{"formula": "3C-silicon carbide", "sg": "F-43m", "case": "substitutional Na impurity at the Si site (Na_{Si}), neutral defect with 3 unpaired electrons", "xc": "HSE06 (partly with r2SCAN force constants) + T-matrix", "remark": "not checked against measurements; leaves out scattering by the defect's spin or reorientation; the change in the bonds probably reaches beyond the atoms calculated; from a small supercell, whose images affect the defect strongly", "ν_res for phonon scattering [THz]": 5.2}